[DD-RSH-CAM] ordered Ga0.75Al0.25P [P-43m], Ru substitutional on Al (Ru_{Al}), an ordered alloy: nearest-neighbour Ru–P distance, charge state -2 = 2.32 angstrom, Δr(Ru) from the lattice site, q = -2 = 0.01 angstrom